{"compound": "K3TaSeTe3", "space_group": "R3m", "method": "HSE06", "volume [Å³ per atom]": 38.7}
{"compound": "BiSnO4", "space_group": "I-4m2", "method": "LDA", "density of states within about 0.2 eV of the Fermi level [states/eV per atom]": 0.282}